First-principles data

Task: estimate the r²SCAN ΔSCF result for an O atom (neighbours Zn at 1.90 Å (which has 4 O), Zn at 1.91 Å (3 O), In at 2.03 Å (6 O); 2.78 Å from the defect) at interstitial H (charge -1; as H on metal; nearest metals Zn at 1.7 Å, In at 1.9 Å, In at 3.4 Å, Zn at 3.5 Å and Ga at 3.5 Å) in low-density a-InGaZnO$_4$ model with ρ = 4.75 g·cm⁻³ (remark: not checked against measurements; a learned potential made the glass; usually not the lowest form at this charge; includes a lasting rearrangement of the glass; without the cell's charged background, about 0.2 eV higher per unit of positive charge).
Answer: O 1s core-level binding energy shift relative to the O average in the defect-free film -1.26 eV

Task: estimate the PBEsol ΔSCF on r²SCAN+rVV10 geometries result for an O atom (in C2H7HfO3Zn; bonded to H, Hf and Zn) of the adsorbed product of the step Hf-O-H* + ZnEt2 → Hf-O-ZnEt* + C2H6 (earlier: HfCl4 binds at O-H and loses Cl as HCl, then H2O replaces the grafted group's Cl with OH, releasing HCl (three times)) on α-cristobalite SiO$_2$ (101) with silanol number α$_{OH}$ = 4.9 nm⁻² (single silanols) (coverage 0.61 per nm²) (remark: not checked against measurements; the product may have lower forms).
Answer: shift in O 1s core ionisation energy relative to oxygen attached to 2 H in H$_2$O gas -2.00 eV

Task: estimate the r²SCAN ΔSCF result for an O atom (of a hydroxyl; neighbours Ga at 1.95 Å (which has 4 O), Zn at 1.96 Å (4 O), In at 2.43 Å (5 O); H at 1.082 Å; 1.08 Å from the defect) at interstitial H (charge -1; as a hydroxyl; nearest metals Zn at 2.4 Å, Ga at 2.5 Å, In at 2.6 Å, In at 2.7 Å and In at 2.8 Å) in amorphous In-Ga-Zn oxide (In:Ga:Zn = 5:1:3) (remark: a learned potential made the glass; metals trap two of the electrons, and in HSE06 such forms are almost never as stable as charge +1; without the cell's charged background, about 0.2 eV higher per unit of positive charge).
Answer: O 1s core-level binding energy shift relative to the O average in the defect-free film 1.22 eV

Q: What does PBEsol ΔSCF on r²SCAN geometries give for an added O atom (bonded to 5 Ti at 2.05 to 2.29 Å; 2.3 Å into the electrode from the electrode's outer plane) at interstitial O (2.3 Å into the electrode from the electrode's outer plane) in a stack of monoclinic HfO2(010) between TiN(001) electrodes with 3.7 more O per nm² (remark: atoms' shifts narrowly missed their lab check; one small model of the interface; includes a wider rearrangement of the stack; atoms move off their sites; the shift's zero is unsure by a few tenths of an eV; includes this model's interface dipole)?
A: The oxygen 1s core-electron binding energy relative to its average between 3 and 5.5 Å from the metal in defect-free monoclinic HfO$_2$(010) is -0.16 eV, the initial-state term of ΔE$_B$(O 1s) relative to the mean E$_B$ at 3–5.5 Å from the metal in defect-free monoclinic HfO$_2$(010) is 0.82 eV and the final-state relaxation contribution to the O 1s binding energy shift relative to the average for atoms 3 to 5.5 Å from the metal in pristine monoclinic HfO$_2$(010) is -0.98 eV.

Q: What does HSE06 ΔSCF give for an O atom (bonded to 1 Sn at 2.06 Å, 1 Zn at 2.22 Å and 2 In at 2.25 to 2.40 Å; bonded to the added Sn; 4.5 Å into the amorphous In3GaZn2O8 from the interface) at Sn on In's site with added H (charge +2; 4.4 Å into the amorphous In3GaZn2O8 from the interface) in a stack of a-HfO$_2$/a-In$_3$GaZn$_2$O$_8$ stack (remark: atoms' shifts narrowly missed their lab check; one small model of the interface)?
A: The ΔE$_B$(O 1s) referenced to the average line position inside the a-In$_3$GaZn$_2$O$_8$ layer without the defect is 0.61 eV.

Q: What does LAK ΔSCF on r²SCAN geometries give for an O atom (of a hydroxyl; neighbours Ga at 2.06 Å (which has 5 O), Zn at 2.07 Å (4 O), In at 2.36 Å (5 O); H at 0.976 Å; 0.98 Å from the defect) at an O vacancy holding two H (charge +2; as one H on metal and a hydroxyl; the missing O was bonded to 1 In, 1 Ga and 1 Zn; nearest metals Ga at 2.1 Å, Zn at 2.5 Å, In at 2.7 Å, Zn at 3.3 Å and Ga at 3.5 Å) in amorphous In-Ga-Zn oxide (In:Ga:Zn = 1:3:6) (remark: a learned potential made the glass; without the cell's charged background, about 0.2 eV higher per unit of positive charge)?
A: The O 1s core-level binding energy shift relative to the O average in the defect-free film is 1.56 eV.

Q: What does r²SCAN ΔSCF give for an O atom (neighbours Ga at 1.89 Å (which has 4 O), Ga at 1.91 Å (5 O), Zn at 2.14 Å (4 O), In at 2.29 Å (6 O)) in amorphous mixed oxide of indium, gallium and zinc in the atomic proportions 1:2:1 (defect-free, quenched sample 3) (remark: not checked against measurements; a learned potential made the glass)?
A: The O 1s core-level binding energy shift relative to the O average in the defect-free film is 0.62 eV.

Q: What does PBEsol ΔSCF on r²SCAN geometries give for the silicon–hydrogen complex ($\mathrm{Si_{Hf}}$–$\mathrm{H_{i}}$) in baddeleyite-type HfO$_2$ (charge +1, atom: O with 1 H at 0.99 Å, 3 Hf at 2.18 to 2.31 Å and 1 O at 2.69 Å, 1.0 Å from the defect) (remark: such values missed their lab check)?
A: The O 1s BE shift referenced to the same crystallographic site in the pristine host is 1.39 eV and the O 1s core-level shift with respect to the site-averaged pristine bulk value is 1.62 eV.

Q: What does LAK ΔSCF on r²SCAN geometries give for an O atom (neighbours Zn at 2.08 Å (which has 5 O), Zn at 2.09 Å (5 O), In at 2.10 Å (5 O), In at 2.12 Å (5 O)) in amorphous In-Zn oxide (In:Zn = 1:3) (defect-free, quenched sample 2) (remark: not checked against measurements; a learned potential made the glass)?
A: The O 1s core-level binding energy shift relative to the O average in the defect-free film is -0.40 eV.

Q: What does PBEsol ΔSCF on r²SCAN+rVV10 geometries give for an O atom (in a molecule with no bond to the surface; bonded to H and C; accepting an H bond from O, donating an H bond to O) of intact adsorbed hexafluoroacetylacetone (enol) on α-Al$_2$O$_3$ (0001) (hydroxylated, bridging OH: 15.3 nm⁻²) (coverage 0.73 per nm²) (remark: not checked against measurements; at best metastable, as a reacted form is lower; less sure, as electrons probably drifted into a level that the hole pulls down)?
A: The core-level O 1s binding-energy shift (relative to O bonded to H and C in gaseous Hhfac) is -1.31 eV.

Task: estimate the r²SCAN ΔSCF result for an O atom (bonded to 3 Hf at 2.08 to 2.53 Å and 1 Pt at 2.12 Å; 2.2 Å into the amorphous HfO2 from the electrode's outer plane) in a stack of amorphous HfO2 between Pt(111) electrodes (remark: atoms' shifts narrowly missed their lab check; one small model of the interface; the stack has a lower, rebuilt form; the shift's zero is unsure by a few tenths of an eV).
Answer: ΔE$_B$(O 1s) relative to the a-HfO$_2$ average taken 3–5.5 Å from the metal electrode -0.23 eV

Task: estimate the PBEsol ΔSCF on HSE06+D3(BJ) geometries result for an O atom (bonded to 1 H at 0.96 Å and 3 Hf at 2.17 to 2.61 Å; 1.3 Å into the amorphous HfO2 from the interface) in a stack of amorphous HfO2 on monolayer MoS2 (remark: atoms' shifts narrowly missed their lab check; one small model of the interface).
Answer: O 1s XPS peak shift towards higher binding energy from the average position inside the amorphous HfO$_2$ 1.07 eV, initial-state ΔBE(O 1s) vs. mean line in the a-HfO$_2$ interior 0.52 eV and O 1s binding-energy shift due to final-state effects (reference: average line inside the amorphous HfO$_2$ film) 0.55 eV

Q: What does PBEsol ΔSCF on r²SCAN+rVV10 geometries give for an O atom (in C3H7O2; bonded to H and C) of reacted EtCOOH (turned into C3H7O2 (with H from the slab, on Si)) on hydrogen-passivated Si$_{0.5}$Ge$_{0.5}$(100)-2×1 surface (one H on each dimer atom) (coverage 0.82 per nm²) (remark: not checked against measurements; one random arrangement of the alloy; other products may be lower)?
A: The core-level O 1s binding-energy shift (relative to O bonded to H and C in gaseous EtCOOH) is -2.43 eV.

Task: estimate the PBEsol ΔSCF on r²SCAN geometries result for the oxygen–oxygen complex ($\mathrm{O_{N}}$–$\mathrm{O_{N}}$) in Si$_2$N$_2$O (Cmc2$_1$) (charge -2, atom: O with 2 Si at 1.63 to 1.74 Å, part of the defect) (remark: such values missed their lab check).
Answer: E$_B$(O 1s) − E$_B$(O 1s, perfect crystal) -2.67 eV

Q: What does r²SCAN ΔSCF give for an O atom (neighbours Ga at 1.84 Å (which has 4 O), Zn at 2.19 Å (4 O), In at 2.26 Å (5 O), In at 2.35 Å (5 O); 2.91 Å from the defect) at an O vacancy (charge 0; the missing O was bonded to 2 In, 1 Ga and 1 Zn; nearest metals Ga at 1.7 Å, In at 2.0 Å, In at 2.2 Å, Zn at 2.2 Å and Zn at 3.1 Å) in amorphous In-Ga-Zn oxide (In:Ga:Zn = 2:1:1) (remark: not checked against measurements; a learned potential made the glass; it may ionize in a larger cell)?
A: The O 1s core-level binding energy shift relative to the O average in the defect-free film is 0.20 eV.

Q: What does r²SCAN ΔSCF give for an O atom (neighbours Ga at 1.82 Å (which has 4 O), In at 2.13 Å (5 O), In at 2.17 Å (6 O); 2.49 Å from the defect) at interstitial H (charge -1; as H on metal; nearest metals Ga at 1.7 Å, In at 1.9 Å, Zn at 2.2 Å, Ga at 3.0 Å and In at 3.4 Å) in amorphous mixed oxide of indium, gallium and zinc in the atomic proportions 3:1:2 (remark: not checked against measurements; a learned potential made the glass; the structure isn't a minimum in HSE06; usually not the lowest form at this charge; without the cell's charged background, about 0.2 eV higher per unit of positive charge)?
A: The O 1s core-level binding energy shift relative to the O average in the defect-free film is -0.53 eV.

Q: What does HSE06 ΔSCF give for an O atom (bonded to 2 Si at 1.63 to 1.65 Å with an angle of 157°; 4.6 Å from the defect's centre; 0.5 Å into the amorphous SiO2 from the interface) at a regular Si-Si bond with added 2 F (charge 0; 1.1 Å into the Si from the interface) in a stack of (001)Si/SiO$_2$ structure (model no. 2) (remark: atoms' shifts narrowly missed their lab check; one small model of the interface)?
A: The O 1s BE shift vs. the same atom without the defect is -0.07 eV.

Task: estimate the r²SCAN ΔSCF on HSE06 geometries result for an O atom (bonded to 1 H at 0.98 Å, 1 Zn at 1.95 Å and 1 In at 2.15 Å; bonded to the added H; 1.5 Å into the amorphous In3GaZn2O8 from the interface) at an O vacancy with added 2 H (charge +3; spin moment 1 μB; 1.9 Å into the amorphous In3GaZn2O8 from the interface) in a stack of a-Al$_2$O$_3$/a-In$_3$GaZn$_2$O$_8$ stack (remark: atoms' shifts narrowly missed their lab check; one small model of the interface; the mean of any spin-split line; includes a wider rearrangement of the stack; the passivant doesn't stay bonded at the defect).
Answer: ΔE$_B$(O 1s) referenced to the average line position inside the a-In$_3$GaZn$_2$O$_8$ layer without the defect 1.85 eV

Q: What does HSE06 ΔSCF give for an O atom (bonded to 2 Si at 1.61 to 1.62 Å with an angle of 144°; 5.9 Å into the amorphous SiO2 from the interface) in a stack of o-Hf$_{0.5}$Zr$_{0.5}$O$_2$(100) on a-SiO$_2$ (remark: atoms' shifts narrowly missed their lab check; one small model of the interface; the alloy is an ordered stand-in; includes this model's interface dipole)?
A: The O 1s photoelectron peak shift in binding energy, zeroed at the mean line within the orthorhombic Hf$_{0.5}$Zr$_{0.5}$O$_2$ film is 2.02 eV.

Task: estimate the PBEsol ΔSCF on r²SCAN geometries result for fluorine on the oxygen site in cubic Y$_2$O$_3$ (Ia$\bar{3}$) (charge +1, atom: O with 4 Y at 2.18 to 2.35 Å, 4.6 Å from the defect) (remark: such values missed their lab check).
Answer: E$_B$(O 1s) − E$_B$(O 1s, perfect crystal) 0.44 eV

Q: What does PBEsol ΔSCF on r²SCAN geometries give for an O atom (bonded to 3 Al at 1.72 to 1.82 Å; 2.4 Å from the defect's centre; 3.5 Å into the amorphous Al2O3 from the electrode's outer plane) at an O vacancy (3.9 Å into the amorphous Al2O3 from the electrode's outer plane) in a stack of amorphous Al$_2$O$_3$ capacitor with Mo(110) electrodes and 6.2 excess O atoms per nm² (remark: atoms' shifts narrowly missed their lab check; one small model of the interface; the stack has a lower, rebuilt form; includes a wider rearrangement of the stack; the shift's zero is unsure by a few tenths of an eV)?
A: The O 1s BE shift (reference: mean peak position in defect-free amorphous Al$_2$O$_3$, 3–5.5 Å from the metal) is 0.67 eV, the O 1s core-level shift in the initial-state approximation, referenced to the average over sites 3–5.5 Å from the metal in defect-free a-Al$_2$O$_3$ is 0.58 eV and the final-state term of ΔE$_B$(O 1s) relative to the mean E$_B$ at 3–5.5 Å from the metal in defect-free amorphous Al$_2$O$_3$ is 0.09 eV.

Q: What does HSE06 ΔSCF give for an O atom (bonded to 1 Zn at 1.95 Å and 2 In at 2.01 to 2.08 Å; 5.7 Å into the amorphous InGaZnO4 from the interface) in a stack of a-SiO$_2$/a-InGaZnO$_4$ stack (remark: atoms' shifts narrowly missed their lab check; one small model of the interface)?
A: The O 1s XPS peak shift towards higher binding energy from the average position inside the amorphous InGaZnO$_4$ is -0.35 eV.

Q: What does r²SCAN ΔSCF give for Te on O's site in β-Ga2O3 (C2/m) (charge 0, on the O site with 3 Ga at 1.84 to 1.94 Å, atom: O with 4 Ga at 1.87 to 2.13 Å, 4.3 Å from the defect) (remark: such values missed their lab check)?
A: The O 1s BE shift referenced to the same crystallographic site in the pristine host is 0.24 eV, the O 1s core-level shift with respect to the site-averaged pristine bulk value is 0.34 eV, the initial-state contribution to the O 1s core-level shift relative to the same site in the perfect crystal is 0.19 eV and the ΔE$_B$(O 1s) due to final-state effects (vs. the same site in the pristine host) is 0.05 eV.

Task: estimate the HSE06 ΔSCF on r²SCAN geometries result for an O atom (neighbours Zn at 1.83 Å (which has 4 O), Zn at 1.90 Å (4 O), Zn at 1.90 Å (4 O); 3.15 Å from the defect) at an O vacancy (charge 0; the missing O was bonded to 4 Zn; nearest metals Zn at 1.4 Å, Zn at 1.9 Å, Zn at 1.9 Å, Ga at 3.3 Å and Zn at 3.5 Å) in Ga-Zn-O in the amorphous phase (Ga:Zn at. ratio 1:5) (remark: not checked against measurements; a learned potential made the glass).
Answer: O 1s core-level binding energy shift relative to the O average in the defect-free film -0.90 eV

Task: estimate the HSE06 ΔSCF on r²SCAN geometries result for the aluminum–oxygen complex ($\mathrm{Al_{Si}}$–$\mathrm{O_{i}}$) in c-Si (charge -1, atom: O with 1 Si at 1.59 Å and 1 Al at 1.69 Å, part of the defect) (remark: such values missed their lab check; one k-point can split like atoms by about 0.3 eV).
Answer: O 1s binding energy minus that of interstitial oxygen in charge state 0 -1.40 eV

Q: What does r²SCAN ΔSCF give for an O atom (bonded to 1 H at 0.99 Å, 1 Si at 1.67 Å and 1 Ti at 2.19 Å; bonded to the added H; 2.1 Å into the amorphous SiO2 from the electrode's outer plane) at interstitial H (2.3 Å into the amorphous SiO2 from the electrode's outer plane) in a stack of amorphous HfO2 and amorphous SiO2 between TiN(001) electrodes with 1.7 more O per nm² (remark: atoms' shifts narrowly missed their lab check; one small model of the interface; the shift's zero is unsure by a few tenths of an eV; includes this model's interface dipole)?
A: The O 1s BE shift (reference: mean peak position in defect-free amorphous HfO$_2$, 3–5.5 Å from the metal) is 1.88 eV.

Task: estimate the HSE06 ΔSCF result for an O atom (bonded to 1 H at 0.97 Å, 1 Al at 1.88 Å and 1 Zn at 1.92 Å; bonded to the added H; 0.3 Å into the amorphous Al2O3 from the interface) at an O vacancy with added 2 H (charge +4; 0.3 Å into the amorphous InGaZn4O7 from the interface) in a stack of amorphous Al2O3 on amorphous InGaZn4O7 (remark: atoms' shifts narrowly missed their lab check; one small model of the interface; includes a wider rearrangement of the stack; atoms move off their sites; the passivant doesn't stay bonded at the defect).
Answer: O 1s BE shift vs. the same atom without the defect 2.92 eV

Task: estimate the LAK ΔSCF on r²SCAN geometries result for an O atom (of a hydroxyl; neighbours Ga at 2.02 Å (which has 5 O), Zn at 2.19 Å (5 O), In at 2.34 Å (4 O); H at 0.973 Å; 0.97 Å from the defect) at interstitial H (charge -1; as a hydroxyl; nearest metals Zn at 2.6 Å, Ga at 2.6 Å, In at 2.8 Å, Ga at 2.9 Å and Zn at 3.3 Å) in amorphous mixed oxide of indium, gallium and zinc in the atomic proportions 3:2:1 (remark: a learned potential made the glass; metals trap two of the electrons, and in HSE06 such forms are almost never as stable as charge +1; includes a lasting rearrangement of the glass; without the cell's charged background, about 0.2 eV higher per unit of positive charge).
Answer: O 1s core-level binding energy shift relative to the O average in the defect-free film 1.14 eV

Task: estimate the LAK ΔSCF on r²SCAN geometries result for an O atom (neighbours Ga at 1.91 Å (which has 3 O), Zn at 1.96 Å (4 O), Zn at 2.02 Å (4 O), Zn at 2.05 Å (4 O); 2.48 Å from the defect) at an O vacancy (charge 0; the missing O was bonded to 1 In, 1 Ga and 2 Zn; nearest metals Ga at 1.5 Å, In at 2.0 Å, Zn at 2.1 Å, Zn at 2.8 Å and Zn at 2.9 Å) in amorphous mixed oxide of indium, gallium and zinc in the atomic proportions 5:1:6 (remark: not checked against measurements; a learned potential made the glass).
Answer: O 1s core-level binding energy shift relative to the O average in the defect-free film 0.46 eV